First-principles data

In experiments on unstrained HfC (Fm-3m), the density is 12.6 g/cm³ (298 K). We ran DFT-PBEsol on HfC (R3m) (+1.2% biaxial strain in the (11-20) plane) and found that its cell parameter a is 3.620 angstrom, its c is 91.79 angstrom, its density is 10.16 g cm⁻³, its mean nearest-neighbour (NN) spacing is 2.154 angstrom, its shortest bond length from C to its first coordination sphere is 2.130 angstrom and its longest C–X distance (X = first-shell neighbor) is 2.192 angstrom. We ran DFT-r2SCAN on ordered Hf0.4Zr0.6O2 (R-3m) and found that its calculated band gap E_g is 3.9 eV. We ran MACE-MPA-0 (machine-learned potential) on Na2OsBr6 (Fm-3m) and found that its enthalpy of formation is -0.9 eV per atom. When PtSe (F-43m) is calculated with DFT-PBEsol, the DOS within ~0.2 eV of E_F is 0.854 states/eV per atom, the average band velocity magnitude at E_F is 6.517 10⁵ m/s and the total-energy difference E − E_P42/m is 355.8 meV/atom.